According to RPBE on rescaled rev-vdW-DF2 geometries, bromine incorporated at one aluminum lattice site in the surface plane of Al-terminated gamma-phase TiAl(110) (indices of the four-atom cell) (remark: the same calculation in rev-vdW-DF2 missed its lab check on pure metals) has an E_sub (Br from HBr(g) − ½H2(g), Al to Al(s)) of 0.08 eV and an energy change on moving the impurity to this site from an equivalent site 5.5 Å below the surface of -3.03 eV.
At the LDA level, polar o-HfO2 co-doped on the cation sublattice with Al (3.12%) and Ta (3.12%) (stress-free, one quasi-random Hf30AlTaO64 cell) (remark: not checked against measurements) shows a unit-cell dimension a of 5.178 angstrom, a b-axis length of 4.961 angstrom and a c-axis length of 4.986 angstrom.